Calculations on 3C-GaP with r2SCAN meta-GGA yield a lattice mismatch strain on Si(001) (best symmetry-preserving match) of 0.1 %, an area of the smallest cell lattice-matched to silicon (001) to within 2% of 15 Å², a misfit strain ε on Si(001) (optimal simple match with symmetry preserved) of 0.1 % and a strain ε at the optimal simple lattice match with Si(001) of 0.1 %. With r2SCAN meta-GGA, we obtain for perovskite SrTaO2N (space group I4/mcm) a lattice mismatch strain on Si(001) (best symmetry-preserving match) of 3.1 %, an area of the smallest cell lattice-matched to silicon (001) to within 2% of 222 Å², a misfit strain ε on Si(001) (optimal simple match with symmetry preserved) of 3.1 % and a strain ε at the optimal simple lattice match with Si(001) of 3.1 %. With r2SCAN meta-GGA, we obtain for ordered Na2Sr2Zr0.5Ti0.5O5 (space group P4) a lattice mismatch strain on Si(001) (best symmetry-preserving match) of 0.3 %, an area of the smallest cell lattice-matched to silicon (001) to within 2% of 59 Å², a misfit strain ε on Si(001) (optimal simple match with symmetry preserved) of 0.3 % and a strain ε at the optimal simple lattice match with Si(001) of 0.3 %. With r2SCAN meta-GGA, we obtain for Na2SrLa2ZrTi2O11 (space group P4bm) a lattice mismatch strain on Si(001) (best symmetry-preserving match) of 0.9 %, an area of the smallest cell lattice-matched to silicon (001) to within 2% of 30 Å², a misfit strain ε on Si(001) (optimal simple match with symmetry preserved) of 0.9 % and a strain ε at the optimal simple lattice match with Si(001) of 0.9 %. With r2SCAN meta-GGA, we obtain for RbScSiO4 (space group I-4) a lattice mismatch strain on Si(001) (best symmetry-preserving match) of 4.4 %, an area of the smallest cell lattice-matched to silicon (001) to within 2% of 133 Å², a misfit strain ε on Si(001) (optimal simple match with symmetry preserved) of 4.4 % and a strain ε at the optimal simple lattice match with Si(001) of 4.4 %. Calculations on Na3CuTa4O12 (space group P42/nmc) with r2SCAN meta-GGA yield a lattice mismatch strain on Si(001) (best symmetry-preserving match) of 0.2 %, a misfit strain ε on Si(001) (optimal simple match with symmetry preserved) of 0.2 % and a strain ε at the optimal simple lattice match with Si(001) of 0.2 %. Calculations on NaLa2CuGa2Ta2O12 (space group P42/n) with r2SCAN meta-GGA yield a lattice mismatch strain on Si(001) (best symmetry-preserving match) of 0.0 %, an area of the smallest cell lattice-matched to silicon (001) to within 2% of 59 Å², a misfit strain ε on Si(001) (optimal simple match with symmetry preserved) of 0.0 % and a strain ε at the optimal simple lattice match with Si(001) of 0.0 %.